Calculated properties

Within r2SCAN+rVV10, the band of the Ge-Cl stretch of Cl bonded to Ge (one mode per cell) at the reacting site before the step H* + Cl* → HCl(g) (at the two atoms of one dimer (Si-H and Ge-Cl)) on 2×1 Si(001) surface (clean except at the reaction site) (slab model with a cell area of 2.4 nm²) (remark: not checked against measurements; this method's intensities are noisy on Si and Ge, and weak ones by twofold or more) is found to have an IR intensity per cell from the dynamic dipole normal to the surface of 16 km/mol.
Within DFT (PBEsol), the band of the umbrella of CH3 bonded to C (one mode per cell) at the reacting site after the step O-H* + Si(nPr)(OMe)3 → O-Si(nPr)(OMe)2* + MeOH on OH-terminated amorphous SiO₂ (4.1 OH nm⁻²) (slab model with a cell area of 1.5 nm²) (remark: not checked against measurements; one small patch, and a learned potential made the glass; the product may have lower forms) is found to have an IR intensity per cell from the dynamic dipole normal to the surface of 2.3 km/mol.